Computed values

When Si3GeN4SeO in P1 (+1.5% biaxial strain in the (100) plane, other dimensions held) is calculated with r²SCAN, the electron effective mass m* is 0.44 mₑ. When ordered Ge$_{0.5}$Si$_{0.5}$O$_{2}$ in Cmmm is calculated with revTPSS (remark: doubtful: it includes the strain energy of another functional's geometry), the ΔE$_{f}$ is -2.22 eV atom⁻¹. We ran GGA-PBEsol on K3SbTe4 in I-43m (remark: without LO-TO splitting) and found that its top zone-centre optical mode is 183 cm-1. When InGaN2 in P3m1 (-1% uniaxial strain along [11-20]) is calculated with MACE-MPA-0 (machine-learned potential), the energy relative to the unstrained structure is 0.698 meV/atom and the uniaxial stress (+ tensile, − compressive) is -1.619 GPa. We ran r²SCAN on ordered Al$_{0.25}$Ga$_{0.75}$Sb in P$\bar{4}$3m (remark: doubtful: it includes the strain energy of another functional's geometry) and found that its ΔE$_{f}$ is -0.25 eV atom⁻¹. We ran PET-OMat-S+D3(BJ) (machine-learned potential) on YSc$_{2}$Ga$_{3}$N$_{6}$ in Cm and found that its atomic volume is 11.1 Å^3/atom. We ran GGA-PBEsol on Pb4S3Te in Cm and found that its ΔE$_{f}$ is -0.36 eV atom⁻¹. When cubic perovskite rubidium manganese fluoride (+2% biaxial strain in the (001) plane) is calculated with r2SCAN0, the calculated energy gap is 6.68 eV. We ran r2SCAN+rVV10 on ordered Ge$_{0.75}$Si$_{0.25}$ in C2/m (-3% biaxial strain in the (001) plane) and found that its energy relative to the unstrained structure is 22.79 meV/atom and its avg. in-plane stress (+ = tension) is -5.741 GPa. When Co$_{2}$PtO$_{4}$ in Imma is calculated with PET-OMat-S (machine-learned potential) (remark: not the ground state), the lowest zone-center optical phonon frequency (negative if imaginary) is 131.5 cm-1. When In2NP in R3m is calculated with LAK, the density of states within about 0.2 eV of the Fermi energy is 0.076 states/eV per atom. When GeScSbTe4 in R3m is calculated with rev-vdW-DF2, the ΔE$_{f}$ is -0.50 eV atom⁻¹.